When K₂PtC₂O₆ (#12) is calculated with r²SCAN, the effective mass of holes in the b direction is 1.1 m_e.

When C₁₇H₂₆N₂O₉ (#1) is calculated with r²SCAN+rVV10, the hole effective mass along a is 3.5 m_e.

When MgTl₂CsCl₅ (#71) is calculated with r²SCAN+rVV10, the hole eff. mass (c direction) is 0.39 m_e, the hole effective mass along a is 1.6 m_e and the effective mass of holes in the b direction is 3.6 m_e.

When YLaO₃ (#11) is calculated with r²SCAN, the effective hole mass along a direction 5° from the a axis is 1.5 m_e, the effective mass of holes in the b direction is 4.0 m_e and the hole effective mass at 5° from the normal to the ab plane is 5.0 m_e.

We ran r²SCAN+rVV10 on C₁₅H₁₃NiS₄ (#2) and found that its hole effective mass mh* at 17° to the [111] axis is 7.6 m_e and its hole effective mass mh* at 10° to the [11̄1] axis is 14 m_e.

When CuYCaTe₃ (#63) is calculated with r²SCAN+rVV10, the hole eff. mass (c direction) is 0.27 m_e, the hole effective mass along a is 1.0 m_e and the effective mass of holes in the b direction is 1.2 m_e.

We ran r²SCAN on SnNa₂H₂F₈ (#12) and found that its effective mass of holes in the b direction is 3.7 m_e, its hole effective mass along [101] is 18 m_e and its hole effective mass mh* at 17° to the [101̄] axis is 48 m_e.

When C₂₄H₃₀Dy₂O₁₈P₆ (#2) is calculated with r²SCAN+rVV10, the hole effective mass at 3° from the b axis is 2.1 m_e, the hole effective mass mh* at 4° to the [101̄] axis is 26 m_e and the hole effective mass mh* at 22° to the [11̄1] axis is 34 m_e.

We ran r²SCAN+U+rVV10 on MnCaCl₄ (#10) and found that its effective mass of holes in the b direction is 1.4 m_e and its hole effective mass along [101] is 2.8 m_e.

We ran r²SCAN on BaSiAs₂O₈ (#12) and found that its effective mass of holes in the b direction is 1.1 m_e, its hole effective mass mh* at 9° to the [101̄] axis is 3.6 m_e and its hole effective mass mh* at 7° to the [101] axis is 24 m_e.

We ran r²SCAN+U+rVV10 on CrBr₂Cl (#12) and found that its hole effective mass mh* at 6° to the [101] axis is 1.6 m_e, its effective mass of holes in the b direction is 1.8 m_e and its hole effective mass mh* at 7° to the [101̄] axis is 5.0 m_e.

When tetragonal MnCaO₃ is calculated with r²SCAN+U, the valence-band hole effective mass within the ab plane is 3.8 m_e and the hole eff. mass (c direction) is 1.1 m_e.

We ran r²SCAN on Rb2(H3PO4)(SeO4) (Pc) and found that its hole effective mass mh* at 12° to the [101] axis is 6.0 m_e and its hole effective mass mh* at 7° to the [101̄] axis is 11 m_e.

We ran r²SCAN+rVV10 on PdCs₂Br₄ (#123) and found that its valence-band hole effective mass within the ab plane is 16 m_e and its hole eff. mass (c direction) is 4.8 m_e.

We ran r²SCAN on HfY₂Na₂S₆ (#12) and found that its effective mass of holes in the b direction is 0.52 m_e, its hole effective mass along a is 0.67 m_e and its hole effective mass mh* normal to the (001) plane is 5.2 m_e.

We ran r²SCAN+rVV10 on LaCsGe₂Br₈ (#2) and found that its hole effective mass mh* at 16° to the [111] axis is 1.6 m_e, its hole effective mass mh* at 9° to the [011̄] axis is 2.4 m_e and its hole eff. mass (28° from bc-plane normal) is 4.2 m_e.

We ran r²SCAN+U on AgNiInF6 (P-31c) and found that its valence-band hole effective mass within the ab plane is 11 m_e and its hole eff. mass (c direction) is 7.0 m_e.

We ran r²SCAN on ZrPb₃Na₂S₆ (#12) and found that its hole effective mass mh* at 3° to the [101] axis is 0.23 m_e, its effective mass of holes in the b direction is 0.55 m_e and its hole effective mass mh* at 3° to the [101̄] axis is 0.56 m_e.

When FeBaAsF (#129) is calculated with r²SCAN, the valence-band hole effective mass within the ab plane is 0.74 m_e.

When V₄O₃F₉ (#1) is calculated with r²SCAN+U, the effective mass of holes in the b direction is 1.5 m_e and the hole eff. mass (19° from bc-plane normal) is 24 m_e.

We ran r²SCAN+rVV10 on chalcopyrite ZnGeSb₂ and found that its valence-band hole effective mass within the ab plane is 0.25 m_e and its hole eff. mass (c direction) is 0.22 m_e.

When Fr3Ag2F9 (P-3m1) is calculated with r²SCAN, the valence-band hole effective mass within the ab plane is 7.9 m_e.

We ran r²SCAN+rVV10 on C14H30N8O4Pt (P-1) and found that its hole effective mass mh* at 10° to the [011] axis is 6.8 m_e.

We ran r²SCAN+rVV10 on α-NaFeO2-type ErKSe₂ and found that its valence-band hole effective mass within the ab plane is 0.49 m_e and its hole eff. mass (c direction) is 3.0 m_e.